KCaBr3 [Cmcm]
functional: HSE06
lowest ω_opt(Γ) (< 0 if imaginary): 37.00 1/cm

BaVF₆ [R3̄m]
functional: AM05
lowest ω_opt(Γ) (< 0 if imaginary): -61.35 1/cm

Rb₂SnBrI₃ [Immm]
functional: r²SCAN+D3(BJ)-ATM
harmonic mean of the directional hole effective masses: 0.121 m_0

LiHg₂TlSe₂O₂ [C2]
functional: HSE06
formation energy per atom: -0.5 eV per atom